Calculated properties

amorphous oxide with a metal composition of In:Ga:Zn = 3:1:2, O atom (bonded to 2 In and 2 Zn at 1.86 to 2.35 Å), defect-free quenched configuration #3 / r2SCAN with semicore states (remark: such values missed their lab check; a learned potential made the glass) / ¹⁷O quadrupolar coupling constant C_Q: -3.16 MHz
amorphous indium zinc oxide with an atomic In:Zn ratio of 5:1, In atom (bonded to 6 O at 2.13 to 2.32 Å) (the lower in coupling of 2 such), defect-free quenched configuration #1 / r2SCAN with semicore states (remark: such values missed their lab check, which had only other elements; a learned potential made the glass) / QCC C_Q for In-115: -178 MHz
δ-ZnCl2(100), reaction Zn* + 2 Cl* + 2 NMe3(g) → Zn vacancy + ZnCl2(NMe3)2(g) at a top Zn atom (originally bonded to 4 Cl), 1.82 nm² cell / rev-vdW-DF2//r2SCAN+rVV10 (remark: not checked against measurements) / overall reaction energy, normalised to the number of atoms removed: 0.33 eV
Sc-doped wurtzite GaN with Sc on 37.5% of cation sites, no applied stress, one SQS realization with cell contents Ga$_{30}$Sc$_{18}$N$_{48}$ / r2SCAN+rVV10 (remark: not checked against measurements) / longitudinal bulk acoustic wave velocity along the c axis, open circuit: 7.01 km/s
InPt$_{2}$Sr$_{2}$ in C2/c, crystal structure from r²SCAN, cell edges b, c, a in order of increasing length / HSE06 + Boltzmann transport with a constant mean free path (remark: not checked against measurements) / orbital contribution to the transverse MR ratio (3-axis avg., B·λ = 100 T·nm): 3.2 % / orbital contribution to the transverse MR ratio (3-axis avg., B·λ = 1000 T·nm): 66 % / orbital LMR at B × MFP = 100 T nm (mean of three axes): 1.5 % / orbital LMR at B × MFP = 1000 T nm (mean of three axes): 31 %
silicon on the zinc site with added hydrogen near the interface of a-HfO$_{2}$ on a-InGaZn$_{4}$O$_{7}$, a-InGaZn$_{4}$O$_{7}$ side of interface 1, d = 2.3 Å / DFT-HSE06 (remark: one site in one model; not checked against measurements) / binding energy E$_{b}$ referenced to an isolated H atom, positive for a bound state, for the Fermi level at the valence band maximum of amorphous InGaZn$_{4}$O$_{7}$: 4.88 eV / binding energy of H relative to a free H atom (positive if bound), Fermi level at midgap of amorphous InGaZn$_{4}$O$_{7}$: 3.65 eV / hydrogen binding energy (positive when bound, relative to the free atom) for E$_{F}$ at the bottom of the conduction band of amorphous InGaZn$_{4}$O$_{7}$: 2.41 eV
zinc-blende gallium arsenide in F$\bar{4}$3m, point defect Ti$_\text{Ga}$, charge +1, atom: As with 1 Ti at 2.47 Å and 3 Ga at 2.49 Å, 2.5 Å from the defect / HSE06 ΔSCF on r2SCAN geometries (remark: such values missed their lab check; one k-point can split like atoms by about 0.3 eV) / As 3d core-electron binding energy shift (ΔCEBE) relative to the pristine lattice: 0.16 eV
Ga-doped tetragonal (P42/nmc) ZrO$_{2}$ with Ga on 6.25% of cation sites and compensating vacancies on 1.56% of O sites, no applied stress, one SQS realization with cell contents Zr$_{30}$Ga$_{2}$O$_{63}$ / r2SCAN+rVV10 (remark: not checked against measurements) / B$_{H}$: 189 GPa / G$_{H}$: 70 GPa
non-crystalline InGaZnO$_{4}$, Ga atom (neighbours O at 1.83, 1.87, 1.88 and 1.92 Å; nearest metal Zn at 2.89 Å; 2.22 Å from the defect) at an O vacancy (charge +2; the missing O was bonded to 2 In and 2 Ga; nearest metals Ga at 2.2 Å, In at 2.3 Å, Ga at 2.3 Å, In at 2.7 Å and Zn at 3.0 Å) / HSE06 on r2SCAN geometries (remark: such values missed their lab check; a learned potential made the glass; includes a lasting rearrangement of the glass) / C_Q(⁷¹Ga): 58.4 MHz / electric field gradient asymmetry parameter: 0.14
W-for-Ga substitution with extra H near the interface of a-SiO$_{2}$ capping a-InGaZnO$_{4}$ (model 2), a-InGaZnO$_{4}$ side of interface 1, d = 2.5 Å / DFT-r2SCAN (remark: one site in one model; shallow levels aren't counted; the passivant doesn't stay bonded at the defect; includes a wider rearrangement of the stack; its depth differs with its charge) / q for E$_{VBM}$ ≤ E$_{F}$ ≤ E$_{CBM}$ in a-InGaZnO$_{4}$: 4 e
NH$_{2}$/H-terminated AlN(10$\bar{1}$0) (one NH$_{2}$ on each surface Al, one H on each surface N), band of the Al-N stretch of NH bonded to Al and Hf (mixed with the motion of the slab's own bonds; one mode per cell) at the reacting site after the step N-H* + Hf(NEtMe)4 → N-Hf(NEtMe)3* + HNEtMe, cell area 0.9 nm² / r2SCAN+rVV10 (remark: not checked against measurements; noisy force constants; the product may have lower forms) / I$_{IR}$ per cell (E ⊥ surface): 53 km/mol
m-HfO$_{2}$(001)/a-SiO$_{2}$ heterostructure, Si atom (bonded to 4 O at 1.59 to 1.67 Å; 3.2 Å from the defect's centre; 1.2 Å into the amorphous SiO2 from the interface) at interstitial Hf (charge +4; 1.4 Å into the amorphous SiO2 from the interface) in a stack / HSE06 ΔSCF (remark: atoms' shifts narrowly missed their lab check; one small model of the interface; includes a wider rearrangement of the stack; atoms move off their sites; the frozen core made Si's shifts 12% too large in test molecules) / silicon 2p binding energy minus its average over the interior of the amorphous SiO$_{2}$ lacking the defect: 1.08 eV
single gas-phase pair of neutral Fe and Tc atoms, lowest-energy electronic solution found, head-on encounter, energy as E$_{CM}$ / scalar-relativistic MP2 (remark: not checked against measurements; far from CCSD(T), as second order isn't enough) / distance of closest approach at 3 eV: 1.374 angstrom / distance of closest approach at 10 eV: 1.308 angstrom / distance of closest approach at 30 eV: 1.187 angstrom
hydroxylated m-HfO$_{2}$($\bar{1}$11) surface (OH coverage: 2.3 nm⁻² terminal, 2.3 nm⁻² bridging), band of the symmetric C-O stretch of O bonded to C and Hf (mixed with the C-C stretch of C bonded to C and two O; skeletal bend at C bonded to C and two O; one mode per cell) at the reacting site after the step OH* + CF3COOH → O2CCF3* + H2O, cell area 1.3 nm² / DFT-PBEsol (remark: not checked against measurements; the product may have lower forms) / I$_{IR}$ per cell (E ⊥ surface): 37 km/mol
the reaction WBr5* + Al* → WBr4* + AlBr* on W(110) / harmonic transition-state theory on RPBE//rev-vdW-DF2 (remark: the saddle has no imaginary mode on a rigid slab; close to its periodic image, so may depend on the cell's size; further bonds break past the saddle) / common logarithm of the rate constant of the back reaction in s⁻¹ per site, at 300 °C and unit coverages: 3.2
the gas-phase dissociation [InI3]2 → InI3 + InI3 / B2GP-PLYP-D3(BJ)//ωB97X-D3(BJ) (remark: not checked against measurements) / bond dissociation energy (BDE) at 0 K: 1.26 eV
C6H6 adsorbed on N/Ti-terminated TiN(100) / rev-vdW-DF2 (remark: this method missed its lab check) / energy of adsorption (negative = exothermic): -0.64 eV / energy of formation from CH$_{4}$(g) and H$_{2}$(g): 5.72 eV
the gas-phase reaction AlHMe2 + NH3 → AlHMe(NH2) + CH4 / PBE0-D3(BJ) (remark: not checked against measurements; the barrier from the reactants' complex may be much higher) / enthalpy of activation, ΔH‡, at T = 298 K for a single step, with separated reactants as the zero of enthalpy: 3.0 kJ/mol / ΔS‡ (298 K, 1 bar), one step, relative to separated reactants: -153 J/(mol K)
the gas-phase reaction RhCp(C4H6) → RhCp + butadiene, C4H6: butadiene / ωB97M(2)//PBE0-D3(BJ) (remark: not checked against measurements) / enthalpy of bond dissociation at 298 K: 366.3 kJ/mol
MgO(111) (hydroxylated, bridging OH: 13.1 nm⁻²), surface O atom (bonded to 3 Mg, and to Mg of the adsorbate; 0.1 Å above the adsorbate-free surface's top heavy atom; one of 2 alike) beside the adsorbed product of the step O-H* + O-Mg(C5H5)* → (O)2Mg* + CpH (earlier: MgCp2 binds at O-H and loses Cp as CpH), adsorption density 1.09 nm⁻² / r2SCAN on r2SCAN+rVV10 geometries (remark: the product may have lower forms) / Bader effective charge of oxygen in the ground state: -1.62 e / Bader charge on core-ionised O, counting the hole's positive charge: -0.90 e / range of initial-state O 1s core-level shifts among like atoms (max − min): 0.08 eV
gas-phase reaction RuCl3 + SiH4 → RuHCl2 + SiH3Cl / transition-state theory on r2SCAN-D4//PBE0-D3(BJ) (remark: not checked against measurements; the reactants first form a complex; oxidative addition wasn't searched) / log10 of the pseudo-first-order rate coefficient (s⁻¹) at 200 °C under 100 Pa of the co-reactant: 6.0 / log10 of the pseudo-first-order rate coefficient (s⁻¹) at 300 °C under 100 Pa of the co-reactant: 5.5 / log10 of the pseudo-first-order rate coefficient (s⁻¹) at 400 °C under 100 Pa of the co-reactant: 5.1
tetragonal BaTiO3 in P4mm, Ge on Ti's site / r2SCAN with HSE06 band edges + a polaron self-interaction correction (remark: the perfect host is probably unstable at 0 K) / ZPL energy for electron capture by the +1 charge state: 2.83 eV / relaxation energy E$_{rel}$ (electron capture, initial charge +1): 0.96 eV / mean phonon energy of the q → q − 1 electron-capture transition with q = +1: 55 meV / lower-bound estimate of the Huang–Rhys parameter S for electron trapping in charge state +1: 17.4 / classical nonradiative multiphonon (NMP) barrier for electron capture in charge state +1: 0.90 eV / emission FWHM at 300 K for electron capture in charge state +1: 0.61 eV
gas-phase reaction Te(vinyl)Cl → TeCl + vinyl / a collision-limit estimate on CCSD(T)//PBE0-D3(BJ) (remark: not checked against measurements; spin-orbit coupling is treated only roughly) / log10 of the upper limit to the high-pressure-limit rate constant (s⁻¹) at 200 °C: -10.3 / log10 of the upper limit to the high-pressure-limit rate constant (s⁻¹) at 300 °C: -5.3 / log10 of the upper limit to the high-pressure-limit rate constant (s⁻¹) at 400 °C: -1.9
C$_{2}$H$_{2}$ + O → CHC + OH reaction with all species adsorbed on Ir(211) / RPBE//rev-vdW-DF2 / E$_{a}$ relative to separately adsorbed reactants: 1.97 eV
the gas-phase dissociation Ni(dmamp)2⁺ → Ni(dmamp)⁺ + dmamp, dmamp: 1-dimethylamino-2-methyl-2-propoxo / ωB97M-V//ωB97X-D3(BJ) (remark: not checked against measurements) / D(0 K): 4.53 eV
clean (0001) facet of Ru, reaction [C6H17NSi2]H* + Ru(EtCp)2 → [C6H17NSi2]Ru(EtCp)* + EtCpH (Ru(EtCp)2 = bis(ethylcyclopentadienyl)ruthenium) at a full inhibitor layer of hexamethyldisilazane (bound by SiMe3(NHSiMe3) → Si2C6H18N* + ½ H2; 1.9 per nm²), 1.57 nm² surface unit cell, gas-phase pressure of 10 Pa / transition-state theory on r2SCAN+rVV10 (remark: not checked against measurements; with estimated vibrations) / log10 of the attempt frequency for reaction from the adsorbed state in s⁻¹ at 250 °C: 12.8 / log10[k(250 °C)/s⁻¹] for the adsorbed precursor state reacting: -12.4
non-crystalline Ga$_{2}$O$_{3}$, O atom (neighbours Ga at 1.81 Å (which has 4 O), Ga at 1.87 Å (5 O), Ga at 2.01 Å (5 O); 2.74 Å from the defect) at an O vacancy holding one H (charge 0; as H on metal; the missing O was bonded to 2 Ga; nearest metals Ga at 1.2 Å, Ga at 2.2 Å, Ga at 3.2 Å, Ga at 3.5 Å and Ga at 3.5 Å) / LAK on r2SCAN geometries (remark: a learned potential made the glass; this form is never the stable one in HSE06) / site-projected s spin magnetisation (PAW sphere): 0.004 electrons / p-orbital spin population in the atom's PAW sphere: 0.033 electrons
atomic O adsorbed on hydroxylated monoclinic ZrO2(-111), with 2.3 terminal OH, 2.3 bridging OH and 2.3 H2O per nm², coverage 0.75 per nm² / ωB97M-V//r2SCAN+rVV10 (remark: not checked against measurements) / adsorption energy, defined as E(adsorbate/surface) − E(surface) − E(free adsorbate): -2.45 eV / adsorption energy relative to ½ O$_{2}$: 0.23 eV
H$_{2}$S on alpha-cristobalite SiO$_{2}$(101) bearing 4.9 surface Si-CH$_{3}$ groups per nm², undissociated, 0.61 molecules/nm² / RPBE-D3//r2SCAN+rVV10 (remark: not checked against measurements) / adsorption energy, defined as E(adsorbate/surface) − E(surface) − E(free adsorbate): -0.26 eV
(100)-oriented orthorhombic Hf$_{0.5}$Zr$_{0.5}$O$_{2}$ on amorphous SiO$_{2}$, Hf atom (bonded to 6 O at 2.10 to 2.34 Å and 1 Si at 2.83 Å; 1.9 Å from the defect's centre; 1.3 Å into the orthorhombic Hf0.5Zr0.5O2 from the interface) at an O vacancy (charge -1; spin moment 1 μB; 0.3 Å into the orthorhombic Hf0.5Zr0.5O2 from the interface) in a stack / r2SCAN ΔSCF on HSE06 geometries (remark: atoms' shifts narrowly missed their lab check; one small model of the interface; the alloy is an ordered stand-in; the mean of any spin-split line; the frozen core made Hf's shifts 21% too large in test molecules) / ΔE$_{B}$(Hf 4f) relative to the same atom in the defect-free system: -1.31 eV
gaseous Mg(NH2)(NEtMe), name: amido(ethylmethylamido)magnesium / ωB97X-D3(BJ) / stockholder (Hirshfeld) charge on Mg: 0.65 e / net charge on the amido ligand from Hirshfeld population analysis: -0.36 e / Hirshfeld charge of the ethylmethylamido group: -0.29 e
the reaction Ta(CH3)(NH3)Cl2* → Ta(CH3)(NH2)Cl2* + H* on N-terminated ε-TaN(10-11) / r2SCAN+rVV10//rev-vdW-DF2 (remark: the same calculation in rev-vdW-DF2 missed its lab check) / reaction barrier measured from the adsorbed reactant: 0.76 eV